Computed values

Calculations on the etch step (*Si)3Si• + SF4(g) → (*Si)3SiF + SF3(g) (the dangling bond taking F from SF4) on mono-F-terminated Si(111), one F per top-layer Si (1.15 nm² slab cell) with transition-state theory on r2SCAN+rVV10 (remark: this method missed its lab check on barriers; semilocal DFT tends to lower or remove radicals' barriers) yield a common logarithm of the reaction frequency per free site in s⁻¹ at 25 °C, gas supplied at 1 Torr of 4.7, a common logarithm of the reaction frequency per free site in s⁻¹ at 250 °C, gas supplied at 1 Torr of 3.6, a common logarithm of the reaction frequency per free site in s⁻¹ at 600 °C, gas supplied at 1 Torr of 3.1, a log10(k/s⁻¹) from the adsorbed state at 25 °C of 10.5, a log10(k/s⁻¹) from the adsorbed state at 250 °C of 11.5 and a log10(k/s⁻¹) from the adsorbed state at 600 °C of 12.0.
With transition-state theory on r2SCAN+rVV10, we obtain for the etch step H(g) → H (on its neighbour O), with none of the surface's bonds parted (the first reaction of H• near the Si-O back bond of (*O)2(*S)SiF; S in place of one of the site's O neighbours) on OH-covered SiO₂ (101) surface (α-cristobalite model) with 4.9 (Si-O)3Si-OH groups per nm² (1.63 nm² slab cell) (remark: this method missed its lab check on barriers; another bond may react more easily; semilocal DFT tends to lower or remove radicals' barriers) a common logarithm of the reaction frequency per free site in s⁻¹ at 25 °C, gas supplied at 1 Torr of -18.8, a common logarithm of the reaction frequency per free site in s⁻¹ at 250 °C, gas supplied at 1 Torr of -8.6 and a common logarithm of the reaction frequency per free site in s⁻¹ at 600 °C, gas supplied at 1 Torr of -3.1.